Calculated properties

## tetragonal TiAu<sub>4</sub> [No. 87]
PBE results
bulk modulus: 148 GPa

## rhombohedral Lu<sub>2</sub>Ru<sub>3</sub>Si [No. 166]
r2SCAN results
formation energy: -0.59 eV per atom

## rhombohedral PdTcBr<sub>6</sub> [No. 146]
r2SCAN+rVV10 results
magnetic moment: 0.12 μB per atom

## cubic Rb<sub>3</sub>(SO<sub>4</sub>)F [No. 215]
r2SCAN results
volume: 19.9 Å³ per atom

## tetragonal Pt<sub>5</sub>CdAs [No. 123]
r2SCAN results
bulk modulus: 205 GPa

## monoclinic SrMn<sub>2</sub>O<sub>4</sub> [No. 11]
r2SCAN+rVV10 results
largest atomic moment: 3.16 μB
magnetisation: 0.00 T
lead of parallel spins over the best other order: -90 meV per magnetic atom

## Ni2SeBr2 [P-3m1]
r2SCAN+rVV10 results
energy above competing phases: 17 meV/atom

## rhombohedral Sr<sub>2</sub>Au<sub>5</sub>Cd<sub>12</sub> [No. 166]
r2SCAN results
density: 9.91 g/cm³
energy above competing phases: 40 meV/atom
cohesive energy: 2.05 eV/atom
states at Fermi level: 0.32 per eV per atom

## orthorhombic ZnCrF<sub>7</sub> [No. 74]
r2SCAN+U results
energy to give off F2: 0.96 eV per molecule
mass that the first step gives off as F2: 7.6 %

## monoclinic Tl<sub>2</sub>BiInO<sub>4</sub> [No. 15]
HSE06 results
calculated band gap: 1.91 eV

## Ga4B6O15 [R3]
r2SCAN results
formation energy: -2.35 eV per atom

## tetragonal V<sub>4</sub>Zn<sub>2</sub>O [No. 123], no spin
r2SCAN results
density: 6.77 g/cm³
cohesive energy: 4.02 eV/atom
states at Fermi level: 0.96 per eV per atom

## hexagonal Gd<sub>2</sub>Co<sub>3</sub>Ru<sub>3</sub>B<sub>4</sub> [No. 191]
r2SCAN results
magnetic moment: 1.13 μB per atom

## Ag2SnBr2F4 [I4/mmm]
r2SCAN+rVV10 results
volume: 18.9 Å³ per atom

## tetragonal Bi<sub>3</sub>O<sub>3</sub>ClF<sub>2</sub> [No. 129]
PBE results
magnetic moment: 0.00 μB per atom

## hexagonal potassium vanadium trifluoride [No. 194], transition: Néel
r2SCAN linear response, mean field results
mean-field Néel temperature by linear response: 544 K